| crystal | space group | case | functional | remark | substitutional energy [eV] |
|---|---|---|---|---|---|
| TlPbBr3 | Cmcm | Cl substituting for Br (2-fold site), 1 in 18 | DFT (PBEsol) | - | -0.2 |
| Pt2Sn3 | R-3c | Pb-for-Sn substitution, 1 in 18 | HSE06 hybrid DFT | - | 0.5 |
| Cu2GeSe3 | P31m | Al-for-Ge substitution, 1 in 6 | r2SCAN meta-GGA | - | -2.3 |
| GeSi2 | P-3m1 | Sb substituting for Ge (next to 4 Ge), 1 in 16 | DFT (PBEsol) | doubtful | 0.8 |